{"formula": "amorphous HfO2 with 6.7 OH/nm²", "case": "reaction O-H* + GaCl3 → O-GaCl2* + HCl at a full inhibitor layer of aniline (bound by aniline + OH* → C6H6N* + H2O; 4.2 per nm²), less one molecule per cell,, 1.19 nm² slab cell, gas phase at 10 Pa", "xc": "transition-state theory on optB88-vdW//r2SCAN+rVV10", "remark": "not checked against measurements; one patch of a glass that a learned potential made; with estimated vibrations", "Arrhenius activation energy of the reaction from the adsorbed state at 250 °C [eV]": 0.66, "lg(k/s⁻¹) for the reaction starting from the adsorbed state, 250 °C": 6.7, "lg(k_rev/s⁻¹), T = 250 °C": 8.4, "−kB d ln k_des/d(1/T) of the gaseous product at 250 °C [eV]": 0.36, "log10 of the rate coefficient for desorption of the gaseous product in s⁻¹ at 250 °C": 12.6, "log10 of the probability of reaction per gas-surface collision at 250 °C": -0.2}